| crystal | symmetry | functional | calculated energy gap [eV] |
|---|---|---|---|
| LiTi₁₆Ta₅C₁₄O₉ | P1 | DFT (r2SCAN) | 0.00 |